Computed values

With ωB97M-V//ωB97X-D3(BJ), we obtain for gaseous Co(CO)2 (name: dicarbonylcobalt) (remark: unsure, as CCSD(T) disagrees) an adiabatic ionisation energy of 6.65 eV.
With B2GP-PLYP-D3(BJ)//ωB97X-D3(BJ), we obtain for gaseous CF2=CH (name: 2,2-difluorovinyl radical) (remark: a ground state's spin is unsure) an adiabatic ionisation energy of 10.18 eV.
With CCSD(T)//ωB97X-D3(BJ), we obtain for gaseous SCl3 (name: sulfur trichloride) an adiabatic ionisation energy of 7.92 eV and an adiabatic electron affinity E_ea of 3.95 eV.
With r2SCAN-D4//ωB97X-D3(BJ), we obtain for gaseous NbF (name: niobium monofluoride) (remark: not checked against measurements) an adiabatic ionisation energy of 7.41 eV and a VEA of 0.68 eV.